Simulation summary

With PBEsol on HSE06 geometries, we obtain for a nitrogen-on-boron antisite defect next to a boron-on-nitrogen antisite defect (N_B–B_N) in h-boron nitride (P6_3/mmc, #194) (at the measured lattice, charge +1, spin 1/2, about Cs symmetry, nucleus: B with 3 N at 1.44 to 1.54 Å, 1.54 Å from the atom with the most spin) an isotropic ¹¹B hyperfine coupling a of -8.03 MHz, an axial ¹¹B hyperfine coupling b (A∥ = a + 2b) of 1.28 MHz, a quadrupole coupling eQVzz/h of ¹¹B of 2.94 MHz and a net spin on the atom (in its Voronoi cell) of 0.006 electrons.